Computed values

crystal	symmetry	system	theory	remark	result
amorphous In-Ga-Zn oxide (In:Ga:Zn = 2:3:1)	-	Ga atom (bonded to 6 O; 3.35 Å from the defect) at interstitial H (charge -1; as H on metal; nearest metals In at 1.8 Å, In at 2.1 Å, Ga at 2.9 Å, In at 3.0 Å and Ga at 3.4 Å)	HSE06 on r2SCAN geometries	such values missed their lab check; a learned potential made the glass; usually not the lowest form at this charge	nuclear quadrupole coupling constant C_Q of ⁷¹Ga 9.5 MHz
clean platinum (111) surface	-	reaction [C6H15O3Si]* + Hf(NMe2)4 → NMe2* + [C6H15O3Si]Hf(NMe2)3* (Hf(NMe2)4 = tetrakis(dimethylamido)hafnium) at a full inhibitor layer of trimethoxy(propyl)silane (bound by Si(nPr)(OMe)3 → SiC6H15O3* + ½ H2; 1.8 per nm²), cell footprint 1.67 nm²	r2SCAN+rVV10	an unconfirmed saddle	TS bond length of the reacting Hf–O pair 3.73 Å; TS bond length of the reacting Hf–N pair 2.33 Å; TS bond length of the reacting N–Pt pair 2.56 Å
LuB4	P4/mbm, #127	r2SCAN-relaxed structure	HSE06	-	G/A (ballistic) across (001) 0.346 ×10¹⁵ S/m²; G/A (ballistic) across (100) 0.206 ×10¹⁵ S/m²; G/A (ballistic) across (110) 0.201 ×10¹⁵ S/m²; G/A (ballistic) across (101) 0.312 ×10¹⁵ S/m²; G/A (ballistic) across (111) 0.289 ×10¹⁵ S/m²
Si(100)-(2×1), with one F on each dimer atom	-	etch step (*Si)2(*SiF)SiF + F2(g) → (*Si)2SiF2 + *SiF2 (F2 breaking the Si-Si dimer bond; biaxially strained by -2%), 1.14 nm² cell	HSE06-D3(BJ)//r2SCAN+rVV10	not checked against measurements	relative energy of the product (separated reactants = 0) -8.09 eV
diamond (C)	-	point defect W_C	r2SCAN with HSE06 band edges	not converged with the cell's size; spin-orbit coupling matters here, and is left out; less sure for a partly filled d or f shell; the host's gap may be too narrow	(-/0) level relative to the valence band maximum 4.32 eV; (-/0) level's depth below the conduction band minimum 0.97 eV
NiSi	Pnma, #62	free-standing (010) slab, 0.83 nm thick,, 5 monolayers	r2SCAN	this method missed its lab check on elements' work functions	electron work function 4.88 eV
perovskite-type BaCeO3	-	space group 62 (Pnma), zero-stress equilibrium geometry	r2SCAN+rVV10	not checked against measurements	effective CN of Ce atoms 6; maximum displacement d_max of Ce from its ideal site 0.00 Å; maximum displacement d_max of O from its ideal site 0.51 Å
Fe–Cd pair (neutral atoms, isolated)	-	lowest-lying state found, taken as positive with the positive pole at Cd	scalar-relativistic r2SCAN	-	electric dipole moment μ(r = 0.7 Å) -0.11 D; electric dipole moment μ(r = 0.8 Å) -0.12 D; electric dipole moment μ(r = 0.9 Å) 0.27 D; electric dipole moment μ(r = 1 Å) 0.40 D; electric dipole moment μ(r = 1.1 Å) 0.09 D; electric dipole moment μ(r = 1.2 Å) -0.54 D
gaseous Ta(CH3O)Br4	-	-	ωB97X-D3(BJ)	-	permanent dipole moment 4.19 D
wurtzite AlN with Zn on 33.3% of the cation sites and Ta on 16.7% of the cation sites	-	stress-free, one quasi-random Al24Zn16Ta8N48 cell, uniform polarization reversal through the layered hexagonal structure	LDA	not checked against measurements	ΔEsw (switching barrier) 102.5 meV per formula unit; end-point energy difference of the switching path (final minus initial) at fixed dopant arrangement -12.7 meV per formula unit; ferroelectric polarization Ps along c, half of the total reversal 2P_s 118.2 μC/cm2
4-atom Au cluster on the bare GaN(10-10) surface	-	adsorbed without reacting with the surface	PBEsol	the same calculation in r2SCAN+rVV10 missed its lab check; a larger cell may hold a lower, longer shape	energy of the heaped or upright form less the flat-lying form -0.07 eV
Al–Zn pair (neutral atoms, isolated)	-	most stable electronic state found, E = 0 for the dissociated atoms	scalar-relativistic Hartree-Fock	not checked against measurements	E_int at R = 0.5 Å 770.1 eV; E_int at R = 0.6 Å 450.9 eV; E_int at R = 0.7 Å 271.7 eV; E_int at R = 0.8 Å 159.7 eV; E_int at R = 0.9 Å 96.13 eV; E_int at R = 1 Å 60.31 eV
Al2O3 on As-terminated In0.5Ga0.5As(001)	-	As atom (bonded to 1 Ga at 2.47 Å, 1 As at 2.49 Å and 1 In at 2.65 Å; 2.3 Å from the defect's centre; 1.0 Å into the In0.5Ga0.5As from the interface) at a regular As-As bond with added H (charge +1; 1.4 Å into the In0.5Ga0.5As from the interface) in a stack	HSE06 ΔSCF	atoms' shifts narrowly missed their lab check; one small model of the interface; the alloy is an ordered stand-in	EB(As 3d, with defect) − EB(As 3d, same atom without defect) 0.13 eV
an isolated pair of neutral Ne and In atoms	-	lowest electronic state found, relative to the separate atoms	scalar-relativistic LDA	not checked against measurements	E_int at R = 0.5 Å 966.6 eV; E_int at R = 0.6 Å 544.5 eV; E_int at R = 0.7 Å 325.4 eV; E_int at R = 0.8 Å 204.6 eV; E_int at R = 0.9 Å 132.9 eV; E_int at R = 1 Å 86.09 eV
amorphous InGaZnO4 of low density (4.75 g/cm³)	-	In atom (with a share of the trapped electrons; neighbours O at 2.11, 2.16, 2.37 and 2.44 Å; nearest metal Zn at 2.63 Å; 4.04 Å from the defect) at an O vacancy holding one H (charge -1; as H on metal; the missing O was bonded to 1 In and 3 Zn; nearest metals Zn at 1.7 Å, In at 2.0 Å, Zn at 2.3 Å, Zn at 3.1 Å and Zn at 3.2 Å)	HSE06 on r2SCAN geometries	such values missed their lab check, which had only other elements; a learned potential made the glass; it may ionize in a larger cell; metals trap two of the electrons, and in HSE06 such forms are almost never as stable as charge +1	C_Q(¹¹⁵In) -365 MHz; EFG asymmetry parameter η 0.48
the reaction CH2CHCHC* → CHCHCHC* + H* on Si-terminated Mo3Si(110)	-	-	rev-vdW-DF2	this method missed its lab check	activation barrier relative to the adsorbed reactant 0.75 eV
interstitial H in non-crystalline In-Zn oxide of metal ratio In:Zn = 2:1	-	site-averaged value	HISS	a learned potential made the glass; not checked against measurements; some of its traps are shallow in r2SCAN, and may ionise in a larger cell	energy difference at charge -1 (hydroxyl next to two trapped electrons minus hydride) -0.36 eV
Ni2Si	Pnma, #62	Ni-rich by 0.2 at.%	RPBE + dilute-defect thermodynamics	the same calculation in r2SCAN missed its lab check on diffusion in compounds	Ea,eff(V_Ni, ∥b, 300 °C), formation + migration 1.88 eV; Ea,eff(V_Si, ∥b, 300 °C), formation + migration 2.16 eV; apparent b-axis diffusion activation energy at 300 °C, Ni antisite–vacancy complex mechanism, formation plus migration 1.35 eV; apparent b-axis diffusion activation energy at 300 °C, Si antisite–vacancy complex mechanism, formation plus migration 4.99 eV; apparent activation energy for b-axis diffusion at 300 °C, Ni interstitial mechanism, formation plus migration 2.97 eV; apparent activation energy for b-axis diffusion at 300 °C, Si interstitial mechanism, formation plus migration 5.06 eV
bare TiN(100) slab	-	reaction [C4H9S]* + HfCl4 → Cl* + [C4H9S]HfCl3 at a full inhibitor layer of butanethiol (bound by BuSH → C4H9S* + ½ H2; 5.6 per nm²), cell footprint 1.78 nm²	rev-vdW-DF2//r2SCAN+rVV10	not checked against measurements; from a constrained structure, not a true saddle; the reference layer relaxed to a lower form; the top may be a constrained point on the way into the layer	saddle-point energy relative to the isolated reactants 2.59 eV
BHCl(ads) on Mo(321)	-	-	rev-vdW-DF2	this method missed its lab check; some starts fell apart, so it may be short-lived	E_form (ref. BH3(g), HCl(g), H2(g)) -3.15 eV
O-vacancy defect near the interface of an amorphous HfO2 film on amorphous In3GaZn2O8	-	a-In3GaZn2O8 side, 6.6 Å from interface 2, local coordination 1 Ga + 1 In + 1 Zn	TASK	one site in one model; a metastable level in HSE06; the glass itself may hold the carrier; the defect moves or rebonds away from this site; a nearby site is lower; a lower state of another sort isn't counted; not converged with the cell's size; a lower structure may be missing; the same calculation in HSE06 missed its lab check	+2/+1 trap level above the valence band edge of amorphous In3GaZn2O8 1.21 eV
gaseous HfCl(NMe2)	-	name: chloro(dimethylamido)hafnium	PBE0-D3(BJ)//ωB97X-D3(BJ)	not checked against measurements	anion vertical detachment energy 0.81 eV
SiC	P63mc	O on Si's site at the single Shockley stacking fault (4,2) on (0001), 6H polytype, Zhdanov numbers counted towards the Si face, charge 0	r2SCAN	-	Bader charge of O at the site nearest the fault plane -0.85 e; nearest-neighbour distance of O at the site closest to the fault plane 1.55 Å; oxygen Bader net charge away from the fault (bulk-like site) -0.85 e; distance between O and its closest neighboring atom, far from the fault 1.548 Å; relaxation volume Ω_rel in the bulk-like region distant from the fault 1.1 Å³
T-phase (P4mm) PbTiO3 (001) layer between two grounded Pt (001) contacts	-	17 cation planes thick, ending in PbO, fcc Pt strained to fit the film, abrupt single-domain model	r2SCAN+rVV10	not checked against measurements	polarization perpendicular to the film for the geometry of its central layers, taken at zero electric field 89.0 μC/cm2; electric displacement field at the center of the film 88.2 μC/cm2; out-of-plane strain εzz in the middle of the film (vs. bulk at the same in-plane lattice constants) -0.3 %; average out-of-plane polar cation–anion displacement in the bulk 0.41 Å
freestanding (100)-oriented rutile SnO2 (P42/mnm) film 10 cation layers thick	-	no adsorbates	r2SCAN on r2SCAN+rVV10 geometries	not checked against measurements	γ_surf (mean of both faces) 1.45 J/m^2; relative energy with respect to the bulk rutile phase (P42/mnm) 275.4 meV per cation; magnitude of the vacuum-level offset between the two faces 0.01 eV
amorphous HfO2 with 6.7 OH per nm²	-	surface Hf atom (bonded to 5 O, and to O and Cl of the adsorbate; 3.0 Å below the adsorbate-free surface's top heavy atom) beside reacted SOCl2 (split into ClO2S (with O from the slab, on Hf) and Cl (on Hf)), coverage 0.84 per nm²	PBEsol ΔSCF on r2SCAN+rVV10 geometries	its lab check passed, but had no case like this; one small patch, and a learned potential made the glass; its calibration, in a metal, may not carry over; other products may be lower; less sure for a transition metal in a compound	binding energy Eb of the hafnium 4f7/2 level with respect to the vacuum level of the surface without adsorbates (calibrated to one measured line) 20.70 eV
clean copper (111) surface	-	reaction Ru(EtCp)2 → C14H17Ru* + H* (by C-H scission; Ru(EtCp)2 = bis(ethylcyclopentadienyl)ruthenium) at a full inhibitor layer of 1-hexyne (bound by BuCCH → C6H9* + ½ H2; 6.1 per nm²), less one molecule per cell,, cell footprint 1.48 nm²	optB88-vdW//r2SCAN+rVV10	not checked against measurements; the inhibitors move aside, over an unknown barrier	saddle-point energy relative to the isolated reactants 1.78 eV; activation barrier relative to the adsorbed state 2.78 eV; ΔE‡ shift of the TS level by the inhibitor (inhibited − uninhibited, best site on each) 1.61 eV; energy of the adsorbed products relative to the separated reactants 1.09 eV
Ne + Ne system (two neutral atoms in free space)	-	most stable electronic state found, E = 0 for the dissociated atoms	scalar-relativistic r2SCAN	this method missed its lab check on noble gases' repulsion below 80 eV	E_int at R = 0.35 Å 732.3 eV; E_int at R = 0.4 Å 514.5 eV; E_int at R = 0.45 Å 368.7 eV; E_int at R = 0.5 Å 269.6 eV; E_int at R = 0.6 Å 153.4 eV; E_int at R = 0.7 Å 95.84 eV
reaction Ru(PhEt)(chd)(g) → Ru(s) + cyclo[C(CHCH2)CHCHCHCHCH](g) + C6H6(g) + 2 H2(g)	-	PhEt: ethylbenzene, chd: 1,3-cyclohexadiene	optB88-vdW//rev-vdW-DF2	this method missed its lab check, putting depositions too far uphill	ΔE_rxn (electronic) 0.26 eV; free energy of reaction, ΔGr, at 200 °C and a partial pressure of 1 bar for each gas -2.29 eV; free energy of reaction, ΔGr, at 300 °C and a partial pressure of 1 bar for each gas -2.73 eV; free energy of reaction, ΔGr, at 400 °C and a partial pressure of 1 bar for each gas -3.16 eV
gaseous MeOCH2CH2OMe⁺	-	doublet, cation of: 1,2-dimethoxyethane	ωB97X-D3(BJ)	-	Hirshfeld charge on each CH3 group 0.27 e; minimum Hirshfeld atomic charge q(O) -0.05 e; maximum O partial atomic charge (Hirshfeld) -0.03 e; minimum Hirshfeld group charge q(CH2) 0.27 e; most positive Hirshfeld fragment charge of any CH2 unit 0.28 e; Hirshfeld spin population per CH3 group 0.05
Pt8Ti	I4/mmm, #139	r2SCAN-relaxed structure	HSE06 + Boltzmann transport with a constant mean free path	not checked against measurements	three-axis average of the transverse orbital MR at a field-mean free path product of 100 T nm 3.1 %; three-axis average of the transverse orbital MR at a field-mean free path product of 1000 T nm 59 %; longitudinal orbital magnetoresistance Δρ/ρ at Bℓ = 100 T nm, averaged over three axes 1.3 %; longitudinal orbital magnetoresistance Δρ/ρ at Bℓ = 1000 T nm, averaged over three axes 16 %
alpha-GeTe	-	point defect Zr_Ge	G0W0@r2SCAN + r2SCAN+rVV10 relaxation energies	not converged with the cell's size; spin-orbit coupling matters here, and is left out; less sure for a partly filled d or f shell; a charge may not be stable; not checked against measurements	(+/2+) level relative to the valence band maximum 0.53 eV